DFT results

1. low quartz (SiO2), carbon–magnesium complex (CO–MgSi), ground-state structure at each charge state q: r2SCAN (remark: the supercell may bias an open shell's anisotropy; depends on the cell's size; not checked against measurements) slope of the formation energy with tensile biaxial strain in the (001) plane (charge -1, Fermi level at the valence band top) 43 meV/%, slope of the formation energy with tensile strain under uniaxial stress along [100] (charge -1, Fermi level at the valence band top, minimum over orientations) -75 meV/%, slope of the formation energy with tensile strain under uniaxial stress along [100] (charge -1, Fermi level at the valence band top, maximum over orientations) 95 meV/%
2. layered hexagonal Zn0.67Mg0.33O with Ti donors on 4.17% of the cation sublattice and compensating metal-site vacancies on 4.17% of it, flat layers imposed, σ = 0, single SQS configuration, Zn28Mg16Ti2O48: LDA (remark: not checked against measurements) lattice constant a 3.401 Å, lattice constant c 4.309 Å
3. aqueous cleavage of the Si-O bond of SiH2(SiH3)-OH (a cluster model of silicon) by water (helped by H3PO4), 3 added explicit waters, c(etchant) = 1 mol/L, along the associative path: ωB97M-V/SMD//B3LYP-D4 (remark: this method missed its lab check; the change with temperature is unreliable) Gibbs energy barrier at 80 °C (largest rise from the reactants or any minimum reached first) 72.5 kJ/mol, log10 of the Eyring rate per bond in s⁻¹ (80 °C, 1 mol/L of etchant) 2.1, Gibbs energy barrier at 160 °C (largest rise from the reactants or any minimum reached first) 87.1 kJ/mol, log10 of the Eyring rate per bond in s⁻¹ (160 °C, 1 mol/L of etchant) 2.5
4. gas-phase formation of TaH2(CH3)3 and AlH2Cl from TaH(CH3)3Cl and AlH3 via ligand exchange: ωB97X-D3(BJ) Ta-H distance (new bond in the first product) 1.77 Å, Ta-H Mayer bond order (new bond in the first product) 0.97, Hirshfeld charge on the Ta in the first product 0.64 e, Al-Cl distance (new bond in the second product) 2.10 Å, Al-Cl Mayer bond order (new bond in the second product) 1.18, Hirshfeld charge on the Al in the second product 0.52 e
5. bare TiN(100), surface Ti atom (bonded to 5 N, and to Cl of the adsorbate; 0.1 Å below the adsorbate-free surface's top heavy atom; one of 2 alike) beside the adsorbed product of the step BCl3 → BCl2* + Cl*, coverage 0.86 per nm²: r²SCAN ΔSCF on r²SCAN+rVV10 geometries (remark: its lab check passed, but had no case like this; the product may have lower forms) core-level Ti 2p3/2 binding-energy shift (relative to the substrate's own line) 0.08 eV, initial-state part of the Ti 2p3/2 shift (relative to the substrate's own line) 0.18 eV, final-state (screening) part of the Ti 2p3/2 shift (relative to the substrate's own line) -0.10 eV
6. rhombohedral perovskite LaAlO3, magnesium–vacancy complex (MgAl–VO), charge +1, atom: O with 1 Al at 1.83 Å, 1 Mg at 1.90 Å and 4 La at 2.51 to 2.86 Å, 1.9 Å from the defect: PBEsol ΔSCF on r²SCAN geometries (remark: such values missed their lab check) core-level O 1s binding-energy shift (relative to the perfect crystal) -0.09 eV
7. SiH3CH3(ads) → CH3(ads) + SiH3(ads) on Si-terminated MoSi2(112) (tetragonal phase) precovered with 6.5×10¹⁴ Br atoms/cm², surface cell area 1.24 nm²: RPBE//rev-vdW-DF2 (remark: the surface itself rearranges; the layer rearranges into a higher form than its reference, and a lower one may exist; the layer has a lower arrangement that the search missed) reverse activation barrier from the separately adsorbed products 2.63 eV
8. a-InGaZnO (In:Ga:Zn = 2:1:3), Zn atom (bonded to 4 O; 2.63 Å from the defect) at an O vacancy (charge 0; the missing O was bonded to 2 In and 1 Zn; nearest metals In at 2.0 Å, Zn at 2.3 Å, In at 2.6 Å, Zn at 2.6 Å and In at 3.0 Å): LAK on r²SCAN geometries (remark: such values missed their lab check; a learned potential made the glass; it may ionize in a larger cell) quadrupole coupling C_Q of ⁶⁷Zn 17.2 MHz